Sn<sub>3</sub>NiLa [Cmmm, orthorhombic]; r2SCAN meta-GGA; mean atomic volume: 24.4 Å^3/atom
Bi<sub>3</sub>LaBa<sub>4</sub>O<sub>12</sub> [Im-3m, cubic]; r2SCAN meta-GGA; Bader volume averaged over Ba sites: 25.1 Å^3; Bader volume averaged over La sites: 16.7 Å^3; Bader volume averaged over Bi sites: 13.7 Å^3; Bader volume averaged over O sites: 15.2 Å^3
VSnSe<sub>2</sub> [P6<sub>3</sub>/mmc, hexagonal], Mössbauer hyperfine parameters of 119Sn; r2SCAN meta-GGA; Sn Mössbauer isomer shift with respect to CaSnO<sub>3</sub> or SnO<sub>2</sub>: 3.10 mm/s; ΔE<sub>Q</sub>(Sn): -1.07 mm/s; electric field gradient V<sub>zz</sub> at Sn: 12.9 ×10²¹ V/m²; EFG asymmetry parameter η at the Sn site: 0.08
WMo2Al [P42/mmc]; r2SCAN meta-GGA; computed bandgap: 0.00 eV
CoLa [R-3m, rhombohedral]; r2SCAN+rVV10; electric field gradient V<sub>zz</sub> at La: 2.12 ×10²¹ V/m²; EFG asymmetry parameter η at the La site: 0.00; modulus of the lanthanum nuclear quadrupole coupling e²Qq/h: 10.5 MHz; highest NQR transition frequency for La: 2.26 MHz; electric field gradient V<sub>zz</sub> at Co: 4.52 ×10²¹ V/m²; EFG asymmetry parameter η at the Co site: 0.00
AgPt<sub>5</sub>Ni<sub>4</sub> [P4/mmm, tetragonal]; r2SCAN meta-GGA; reflectance at 450 nm: 64 %; reflectance at 550 nm: 67 %; reflectance at 633 nm: 70 %; reflectance at 650 nm: 71 %
URaO<sub>4</sub> [Pbcm, orthorhombic]; r2SCAN meta-GGA; mean atomic volume: 16.9 Å^3/atom
C14H20N2NaO2P [Cc]; r2SCAN+rVV10; electric field gradient V<sub>zz</sub> at Na: 1.40 ×10²¹ V/m²; EFG asymmetry parameter η at the Na site: 0.16; modulus of the sodium nuclear quadrupole coupling e²Qq/h: 3.53 MHz; highest NQR transition frequency for Na: 1.77 MHz; electric field gradient V<sub>zz</sub> at P: -12.0 ×10²¹ V/m²; EFG asymmetry parameter η at the P site: 0.23
Ca<sub>2</sub>GeAs<sub>2</sub> [Cmc2<sub>1</sub>, orthorhombic]; r2SCAN meta-GGA; electron effective mass along the a axis: 0.14 m0; electron effective mass along [001]: 0.78 m0; effective electron mass in the b direction: 2.7 m0
C2H8B2F6LiNO [Cmcm]; r2SCAN+rVV10; modulus of the oxygen nuclear quadrupole coupling e²Qq/h: 8.56 MHz; highest NQR transition frequency for O: 2.31 MHz; electric field gradient V<sub>zz</sub> at N: -4.62 ×10²¹ V/m²; EFG asymmetry parameter η at the N site: 0.86; modulus of the nitrogen nuclear quadrupole coupling e²Qq/h: 2.29 MHz; highest NQR transition frequency for N: 2.21 MHz
V<sub>3</sub>Li<sub>2</sub>SbO<sub>8</sub> [R-3m, rhombohedral]; r2SCAN+U; mean atomic volume: 10.9 Å^3/atom
Ni<sub>4</sub>MgLa<sub>2</sub>Sb<sub>3</sub> [P-4m2, tetragonal]; r2SCAN meta-GGA; Bader partial charge averaged over La sites: 1.50 e; Bader partial charge averaged over Mg sites: 1.46 e; Bader partial charge averaged over Ni sites: -0.67 e; Bader partial charge averaged over Sb sites: -0.60 e
YGdO<sub>2</sub>Br<sub>2</sub> [P4mm, tetragonal]; r2SCAN+rVV10; electric field gradient V<sub>zz</sub> at O: 0.86 ×10²¹ V/m²; EFG asymmetry parameter η at the O site: 0.30; modulus of the oxygen nuclear quadrupole coupling e²Qq/h: 0.535 MHz; highest NQR transition frequency for O: 0.158 MHz
Pt2Ge3 [P63/mmc]; r2SCAN meta-GGA; mean atomic volume: 17.8 Å^3/atom
SrGeV<sub>2</sub>O<sub>8</sub> [P-3, trigonal]; r2SCAN meta-GGA; energy separation ΔE to the next valence band: 0.00 eV
Ni<sub>4</sub>MgP<sub>2</sub> [R-3m, rhombohedral]; r2SCAN meta-GGA; ΔE<sub>f</sub>: -0.47 eV/atom
NpYRb<sub>2</sub>Te<sub>4</sub> [P2/m, monoclinic]; r2SCAN+rVV10; ΔE<sub>f</sub>: -1.54 eV/atom
Ga<sub>3</sub>AgMg<sub>2</sub> [Pmm2, orthorhombic]; r2SCAN meta-GGA; C<sub>44</sub>: 18.8 GPa; C<sub>55</sub>: 13.5 GPa; C<sub>66</sub>: 14.4 GPa
ZrRbCs<sub>2</sub>Cl<sub>6</sub> [R-3m, rhombohedral]; r2SCAN+rVV10; shortest Zr–Cl bond length: 2.54 Å; shortest Rb–Cl bond length: 3.04 Å; shortest Cs–Cl bond length: 3.77 Å
C8H16N4S2 [C2/c]; r2SCAN + SOC; spin splitting of the valence band: 0.00 meV; valence-band spin-splitting strength α<sub>v</sub>: 0.00 eV Å; spin splitting Δ<sub>CB</sub>: 0.00 meV; CB spin-splitting coefficient α: 0.00 eV Å
AlFe<sub>5</sub> [Cmmm, orthorhombic]; r2SCAN meta-GGA; μ_0M_s: 2.05 T; Fermi-level spin polarization: -31 %
NiMgY<sub>4</sub> [C2/c, monoclinic]; r2SCAN meta-GGA; ΔE<sub>f</sub>: -0.09 eV/atom
NiYSi<sub>3</sub> [Cmmm, orthorhombic]; r2SCAN meta-GGA; G: 94.0 GPa; Young's modulus: 227 GPa; Poisson's ratio: 0.21; ρ<sub>calc</sub>: 4.74 g/cm^3; bulk modulus under hydrostatic loading: 126 GPa; universal anisotropy index A^U: 0.12
CoOHCl [P6<sub>3</sub>mc, hexagonal]; r2SCAN+U+rVV10; ΔE<sub>f</sub>: -1.14 eV/atom
PtCoNd<sub>2</sub>O<sub>6</sub> [P2<sub>1</sub>/c, monoclinic]; r2SCAN+U (remark: 4f levels left out); energy above the convex hull: 0.0 meV/atom; ρ<sub>calc</sub>: 8.62 g/cm^3; total magnetization excluding 4f moments: 0.00 μB per formula unit; spin-orbit-corrected formation energy per atom: -2.432 eV/atom
AlCuTi<sub>2</sub> [P4/mmm, tetragonal]; r2SCAN meta-GGA; Bader volume averaged over Ti sites: 12.0 Å^3; Bader volume averaged over Cu sites: 17.4 Å^3; Bader volume averaged over Al sites: 19.1 Å^3
SnCs<sub>3</sub>Te<sub>3</sub> [C2/c, monoclinic]; r2SCAN+rVV10; conduction-band density-of-states effective mass: 1.3 m0; N<sub>c</sub> at 300 K: 3.9e+19 cm^-3; energy separation to the next conduction band: 0.00 eV; hole effective mass m<sub>p</sub>*: 1.7 m0; valence-band density-of-states effective mass: 2.4 m0; effective valence band density of states (300 K): 9.1e+19 cm^-3
ordered Ge<sub>0.5</sub>Si<sub>0.5</sub>F<sub>3</sub> [Fmmm, orthorhombic]; r2SCAN+rVV10 shifted to the HSE06 gap; refractive index along the a axis at 589 nm: 1.53; refractive index along the b axis at 589 nm: 1.48; refractive index n in the crystallographic c direction at λ = 589 nm: 1.46
CsEuSe<sub>2</sub>O<sub>8</sub> [R-3, rhombohedral]; r2SCAN meta-GGA; computed minimum direct energy gap: 0.77 eV
Zn<sub>2</sub>AuCu [I4/mmm, tetragonal]; r2SCAN meta-GGA; ΔE<sub>f</sub>: -0.17 eV/atom
Cu6NbVTe8 [P-42m]; r2SCAN+rVV10; C<sub>11</sub>: 68.6 GPa; C<sub>12</sub>: 22.3 GPa; C<sub>13</sub>: 22.3 GPa; C<sub>33</sub>: 68.4 GPa; C<sub>44</sub>: 24.1 GPa; C<sub>66</sub>: 24.2 GPa
Ga<sub>3</sub>Zn<sub>2</sub>Ag<sub>3</sub> [P-1, triclinic]; r2SCAN meta-GGA; Ag 4d orbital occupancy per atom: 9.8; silver 4d band centre (filled states only, Fermi level at zero): -5.38 eV; Zn 3d orbital occupancy per atom: 10; zinc 3d band centre (filled states only, Fermi level at zero): -7.83 eV; Ga 4s orbital occupancy per atom: 1.4; gallium 4s band centre (filled states only, Fermi level at zero): -6.24 eV